ωB97M-V/SMD//B3LYP-D4 gives the second intermediate in the aqueous cleavage of the Si-Si bond of Si(OH)2-Si on an edge of a ten-atom cage cut from silicon and capped with H, as on a (100) face (a cluster model of silicon) by water (helped by H3PO4) (3 further explicit waters, etchant at 1 mol/L, associative path; at this point: with the bond broken and a new group on the center) an intrinsic atomic orbital charge on the central Si of 1.54 e and an intrinsic atomic orbital charge on the leaving Si of -0.38 e.
ωB97M-V/SMD//B3LYP-D4 predicts that the third transition state in the aqueous cleavage of the Si-Si bond of Si(SiH3)(OH)2-SiH3 (a cluster model of silicon) by F⁻ (1 further explicit water, etchant at 1 mol/L, associative path; at this point: H transfer) has an intrinsic atomic orbital charge on the central Si of 1.55 e and an intrinsic atomic orbital charge on the leaving Si of -0.01 e.
ωB97M-V/SMD//B3LYP-D4 predicts that INT2 of the aqueous Si–Ge bond cleavage in the SiH2(OH)–GeH3 cluster (SiGe model) by OH⁻ with N(CH3)4⁺ (3 further explicit waters, etchant at 1 mol/L, its parts already together, associative path; at this point: with the bond broken and a new group on the center) has an intrinsic atomic orbital charge on the central Si of 1.36 e and an intrinsic atomic orbital charge on the leaving Ge of -0.40 e.